With r²SCAN, we obtain for Pd at the Ir(111)/TiN(111) coincidence interface with Ti-terminated TiN (1 solute per 1.02 nm², 16:13 surface unit cell match, twist angle 13.9°, TiN strain 0.8% and 0.8%) (remark: not checked against measurements; an idealized interface, with no sites tried inside the TiN; the conductor would break within itself first) a free-surface segregation energy of a substitutional solute in iridium, segregated to the Ir fracture surface (negative if bound) of -0.56 eV. Calculations on the etch step (*N)3SiF + HF(g) → (*N)2SiF2 + *NH (HF breaking the Si-N back bond) on a-Si3N4 surface at coverages of 4.3 nm⁻² for NH2 and 4.3 nm⁻² for NH (at the Si atom initially bonded to one F (1.61 Å) and three N (1.74, 1.74, 1.75 Å), 1.75 Å bond cleaved, 1.16 nm² surface cell) with rev-vdW-DF2//r2SCAN+rVV10 (remark: not checked against measurements; a proton is already shared or passed in the adsorbed state; one patch of a glass that a learned potential made; one site of one small amorphous model; the surface is metastable, as it has a lower form) yield an E_ads = E(surface + reactant) − E(surface) − E(reactant) of -0.86 eV. Calculations on vacancy-assisted Sn migration in tetragonal Ru2Al3 intermetallic (space group I4/mmm) (solute Sn substituted for Ru plus an Ru vacancy as the starting pair, whose minimum-energy configuration has Sn on the Al site, rich conditions bounded by the pure elements or by vacancies forming spontaneously, ignoring competing phases) with RPBE on r2SCAN geometries (remark: the same calculation in r2SCAN missed its lab check; an upper bound; diffusion in real samples may be far faster) yield a diffusion activation energy at the equilibrium vacancy concentration under Ru-rich conditions of 5.10 eV and a diffusion activation energy at the equilibrium vacancy concentration under Al-rich conditions of 3.42 eV. With HSE06 ΔSCF, we obtain for an O atom (bonded to 4 Hf at 2.14 to 2.31 Å; 2.3 Å from the defect's centre; 5.2 Å into the monoclinic HfO2 from the interface) at an O vacancy (charge +1; spin moment 1 μB; 5.9 Å into the monoclinic HfO2 from the interface) in a stack of monoclinic HfO2(001) on amorphous SiO2 (remark: atoms' shifts narrowly missed their lab check; one small model of the interface; the mean of any spin-split line) an O 1s core-electron binding energy (CEBE) minus its mean inside the monoclinic HfO2 without the defect of 0.74 eV. With HISS, we obtain for the point defect As_In in indium(III) phosphide (net spin moment: 0 μB for charge +2, 1 μB for charge +1) (remark: such values missed their lab check) a free-to-bound emission linewidth at 0 K (electron capture in charge state +2) of 0.21 eV and a 0 K emission peak width (FWHM) for capture of a VBM hole by the +1 charge state of 0.20 eV. With LAK on r2SCAN geometries, we obtain for a Ga atom (bonded to 4 O and 1 H; to 5 O without the defect; 1.75 Å from the defect) at an O vacancy holding two H (charge +2; as one H on metal and a hydroxyl; the missing O was bonded to 2 Ga and 1 Zn; nearest metals Ga at 1.8 Å, Ga at 1.9 Å, Zn at 3.2 Å, Ga at 3.4 Å and Ga at 3.5 Å) in amorphous Ga-Zn oxide (Ga:Zn = 2:1) (remark: such values missed their lab check; a learned potential made the glass) a ⁷¹Ga C_Q of 16.8 MHz. Calculations on Zn-doped antipolar orthorhombic Pbca Hf0.5Zr0.5O2 with 3.12% Zn on the cation sites and 1.56% charge-compensating O vacancies on the O sites (on a (111) polar-phase template at -2% epitaxial strain, in its own energetically favored orientation, one Zr16Hf15ZnO63 quasirandom configuration) with DFT-LDA (remark: not checked against measurements) yield a min(a_pc, b_pc, c_pc) of 4.941 Å, an intermediate pseudo-cubic cell parameter of 4.996 Å and a largest pseudocubic lattice parameter of 5.153 Å. Calculations on a shorted capacitor of wurtzite Al0.67Sc0.33N (0001) between Mo(110) electrodes (8 cation planes thick, ordered alloy with zigzag chains of the rarer cation, bcc Mo strained to fit the film, single domain, with Si in place of all the outermost cations at its top interface, polarized toward the top interface, at the interface that the polarization points away from) with r2SCAN+rVV10 (remark: not checked against measurements) yield a N_contacts/A for N(film)–Mo(electrode) of 19.3 per nm², a shortest N(film)–Mo(electrode) distance of 2.06 Å, an average length of interfacial contacts between N atoms of the film and Mo atoms of the electrode of 2.32 Å, a N_contacts/A for Al(film)–Mo(electrode) of 13.3 per nm², a shortest Al(film)–Mo(electrode) distance of 2.66 Å and an average length of interfacial contacts between Al atoms of the film and Mo atoms of the electrode of 2.92 Å. With PBEsol on r2SCAN geometries, we obtain for dissolved Ca in Ni3Si (space group Pm-3m) (rich limits set by the pure elements or spontaneous vacancies, ignoring other compounds) (remark: the same calculation in r2SCAN missed its lab check; this route is in doubt) an equilibrium E_a for Ni-vacancy-assisted diffusion from the ground-state site, Ni-rich of 4.13 eV and an equilibrium E_a for Ni-vacancy-assisted diffusion from the ground-state site, Si-rich of 1.66 eV. With LDA on rescaled PBEsol geometries, we obtain for the crystal surface cut parallel to the (3 3 -1) plane of cubic iridium (space group Fm-3m) (vicinal to (110), no surface reconstruction) (remark: not checked against measurements) an electron work function of 5.40 eV. Calculations on the oxygen vacancy (V_O) close to the interface of arsenic-terminated GaAs(001) with Al2O3 (4.0 Å deep in a-Al2O3 from interface 1 (top As-terminated (001) surface of GaAs), 3-fold Al-coordinated site) with HSE (remark: one site in one model; a metastable level; not converged with the cell's size; a lower structure may be missing; this method missed its lab check) yield an ε(+2/+1) − E_VBM, GaAs of 0.62 eV, an E_C − E_t (+2/+1, GaAs) of 0.63 eV, an ε(+2/+1) − E_VBM, a-Al2O3 of 4.54 eV and a trap level (+2/+1) below E_C of a-Al2O3 of 0.90 eV. Calculations on a neutral Lu atom interacting with a neutral Ta atom in vacuum (pair energy minus the sum of the isolated-atom energies, lowest state found) with scalar-relativistic Hartree-Fock (remark: not checked against measurements) yield a two-body interaction energy at 0.9 Å separation of 434.2 eV and a two-body interaction energy at 1 Å separation of 259.6 eV. With optB88-vdW//rev-vdW-DF2, we obtain for the reaction CH3CH2I* → CH3CHI* + H* on Mo(110) precovered with 2.3 acac per nm² (1.75 nm² cell, acac: acetylacetonate) (remark: the same calculation in rev-vdW-DF2 missed its lab check on clean surfaces' barriers; an adsorbed state may be short-lived; the layer has a lower arrangement that the search missed) a transition-state energy relative to the separately adsorbed products of 0.85 eV. Calculations on Si-N bond breaking in silicon nitride (modeled by the cluster Si(NHSiH3)2(NH2)-NH2) by an aqueous etchant of HF plus HCl (extra explicit H2O: 3, etchant: 1 mol/L, preassociated, mechanism: associative) with B3LYP-D4/C-PCM (remark: this method missed its lab check; ωB97M-V's Si-N barriers are far below those from measured etch rates) yield a Gibbs free energy increase at 25 °C between the two points that define the ωB97M-V barrier of 51.3 kJ mol⁻¹. Calculations on the point defect Co_Al in alpha-aluminium oxide (charge -1, spin 3/2, about C3 symmetry, nucleus: O with 3 Al at 1.81 to 1.92 Å and 1 Co at 1.97 Å, 1.97 Å from the atom with the most spin, mean of 3 alike) with r2SCAN on HSE06 geometries yield a ¹⁷O quadrupolar coupling constant C_Q of 1.98 MHz and a Voronoi spin population of the atom of 0.057 electrons. Calculations on the surface step CH3C(CH)(CH3)NH2* + O* → CH3C(C)(CH3)NH2* + OH* on the (110) face of tungsten with RPBE//rev-vdW-DF2 (remark: not checked against measurements) yield an energy change of the surface reaction, each species adsorbed on its own of 0.53 eV. Calculations on B on Mg's site next to Na on Mg's site in MgO (space group Fm-3m) (charge -1, spin 1/2, about Cs symmetry, nucleus: Na with 6 O at 2.17 to 2.23 Å and 1 B at 2.56 Å, part of the defect, 2.56 Å from the atom with the most spin) with HSE (remark: the isotropic part lacks core polarization) yield an A(²³Na) principal component of smallest magnitude of 8.75 MHz, a ²³Na HFC principal value A_i (middle in magnitude) of 9.04 MHz and a principal component of the sodium-23 hyperfine interaction with the greatest magnitude of 10.6 MHz. With RPBE, we obtain for a lone Bi adatom at a square-microfaceted A step on Ti(0001) (remark: the same calculation in r2SCAN+rVV10 missed its lab check on metal adatoms) an adatom binding energy at the foot of the step, relative to the free atom (negative if bound) of -4.117 eV. With HSE06 on r2SCAN geometries, we obtain for P on Si's site at the C core of the Frank partial of vacancy type in SiC (space group P63mc) (4H polytype, Burgers vector 1/4[0001], line along ⟨11-20⟩, fault plane (0001), lowest core structure found, one defect per 12.3 Å of line) (remark: the same calculation in r2SCAN missed its lab check in Si) a binding energy to the dislocation (positive = attractive) at a Fermi level 0.74 eV above the VBM of 0.62 eV and a binding energy to the dislocation (positive = attractive) at a Fermi level 2.27 eV above the VBM of 0.62 eV. With PBE0-D3(BJ)/SMD//B3LYP-D4, we obtain for OH⁻ attack on the Si–N bond of Si(SiH3)3–NHSiH3 (SiRN cluster model) in water (associative pathway, 3 additional explicit waters, etchant concentration 1 mol/L) (remark: this method missed its lab check; the change with temperature is unreliable; ωB97M-V's Si-N barriers are far below those from measured etch rates) a log10 of the Eyring rate constant per bond (s⁻¹) at 80 °C and 1 M etchant of 1.5. Calculations on Mn on Si's site in Si2N2O (space group Cmc21) (charge 0, spin 3/2, about C1 symmetry, nucleus: Mn with 1 O at 1.77 Å and 3 N at 1.81 to 1.84 Å, part of the defect and with the most spin) with r2SCAN on HSE06 geometries (remark: transition-metal guests' couplings missed their lab check; the orbital term is left out, and may be large) yield a ⁵⁵Mn isotropic hyperfine coupling constant of -79.8 MHz and a ⁵⁵Mn dipolar HFC constant (A∥ − A_iso)/2 of -18.6 MHz. With r2SCAN on HSE06 geometries, we obtain for the Ge_Si-K_i associate in α-quartz silicon dioxide (space group P3_221) (charge 0, spin 1/2, about C1 symmetry, nucleus: K with 8 O at 2.43 to 2.88 Å, part of the defect, 3.09 Å from the atom with the most spin) (remark: this charge is never the stable one) a ³⁹K nuclear quadrupole coupling constant (NQCC), eQV_zz/h of -4.93 MHz and a Voronoi spin population of the atom of 0.001 electrons. Calculations on the reactant complex of the gas-phase abstraction Cu(iPr-amd) + NH2 → Cu(CH3CH(CH2)NC(CH3)NCH(CH3)CH3) + NH3 (doublet; iPr-amd: N,N'-diisopropylacetamidinate) with ωB97M-V//ωB97X-D3(BJ) (remark: not checked against measurements) yield a H_rel (298 K, separated reactants as zero) of -230.9 kJ mol⁻¹. With r²SCAN, we obtain for an O atom (bonded to 1 In and 2 Ga at 1.86 to 2.20 Å) in a-InGaO (In:Ga = 1:2) (no defects, quench #5) (remark: such values missed their lab check; a learned potential made the glass) a ¹⁷O C_Q of 4.06 MHz and a η (EFG) of 0.44. With RPBE, we obtain for diffusion of the interstitial H along the coincidence interface of RuAl(110) with Si-terminated 3C-SiC(111) (13:20 lattice match, 16.1° rotation, strains of 0.8% and -1.3% in SiC) (remark: the same calculation in r2SCAN missed its lab check; an idealized interface) a diffusion barrier along [001] of 0.88 eV, a diffusion barrier along [1-10] of 0.88 eV, an excess migration barrier over bulk for the easiest direction of 0.68 eV and a migration barrier in the easiest direction minus the bulk's, plus the segregation energy of 0.00 eV. Calculations on the Ca_Ga-Li_i associate in monoclinic gallia (charge +1, spin 1/2, on the Ga site with 6 O at a mean 2.00 Å, about C1 symmetry, nucleus: O with 2 Ga at 1.91 to 2.07 Å and 1 Ca at 2.31 Å, with the most spin) with PBEsol on HSE06 geometries yield an isotropic ¹⁷O HFCC of -25.3 MHz, an axial component of the ¹⁷O hyperfine tensor, (A∥ − A_iso)/2 of -77.1 MHz, a ¹⁷O quadrupolar coupling constant C_Q of -7.06 MHz and a Voronoi spin population of the atom of 0.525 electrons. Calculations on a C atom (bonded to 2 H, C and Zn) of intact adsorbed ZnEt2 on hydroxylated m-ZrO2(-111) at a bridging OH coverage of 4.5 nm⁻² (adsorption density 0.75 nm⁻²) with r2SCAN ΔSCF on r2SCAN+rVV10 geometries (remark: not checked against measurements; a bond of the surface opens) yield a core-level C 1s binding-energy shift relative to C bonded to 2 H, C and Zn in gaseous ZnEt2 of -1.49 eV, a ΔBE_initial(C 1s) vs C bonded to 2 H, C and Zn in gas-phase ZnEt2 of -0.20 eV and a final-state (screening) part of the C 1s shift (relative to C bonded to 2 H, C and Zn in gaseous ZnEt2) of -1.29 eV. Calculations on heavily Br-doped In2O3 (Ia-3) with 2.08% substitution on the O sublattice (9.5×10²⁰ cm⁻³) (periodic dopants in the neutral charge state, lattice vectors of the r2SCAN-relaxed undoped host, spin-orbit effects omitted) with r²SCAN (remark: not checked against measurements) yield a ratio of doped to pristine band group velocity at the Fermi level, with supercell folding corrected for of 0.99, a spectral weight of the unfolded band at the Fermi surface of 97 %, a Br contribution to the band at the Fermi level of 1.0 % and a projection of the pristine host band onto the atom the dopant replaces, at the Fermi surface of 0.9 %. With RPBE, we obtain for an O vacancy near the interface of SiO2 on relaxed Si0.25Ge0.75(001) (0.1 Å into the Si0.25Ge0.75 from interface 1, total charge 0, reaction: Si-Si + HF → Si-F + H-Si) (remark: one path at one site in one model; an end point may not be fully relaxed; the path dips below its end; not checked against measurements) a FS energy referenced to the separated reactants, neutral site and gas-phase HF of 0.60 eV. With r²SCAN, we obtain for the Mg-doped Σ3 (111)[1-10] coherent twin grain boundary of fcc Al (solute coverage of 1.21 nm⁻²) (remark: this method missed its lab check; the solute's site lies off the boundary plane) a segregation energy at the most stable site, relative to the most stable site in bulk Al (negative = bound) of -0.03 eV. Calculations on a Zn atom (neighbours O at 1.95, 1.97 and 2.01 Å; H at 1.72 Å; nearest metal Zn at 2.89 Å; 1.7 Å from the defect) at an O vacancy holding two H (charge 0; as two H on metals; the missing O was bonded to 1 Ga and 3 Zn; nearest metals Zn at 1.7 Å, Zn at 2.0 Å, Ga at 2.3 Å, Zn at 2.9 Å and Ga at 3.2 Å) in amorphous In-Ga-Zn oxide (In:Ga:Zn = 1:3:2) with r2SCAN ΔSCF (remark: not checked against measurements; a learned potential made the glass) yield a ΔE_B(Zn 2p) with respect to the pristine-film Zn average of 0.23 eV. Calculations on the reactant-side complex (gas-phase insertion, Ta(CH3)3Cl2 + SiCl2 → Ta(SiCl3)(CH3)3Cl) (multiplicity = 1) with r2SCAN-D4//ωB97X-D3(BJ) (remark: not checked against measurements) yield a H_rel (298 K, separated reactants as zero) of -13.7 kJ mol⁻¹.